Calculated properties

At the HSE06@PBE level, tetragonal K2Ge2Cl3Br3 (space group P-4m2, #115) shows a calculated energy band gap of 0.79 eV.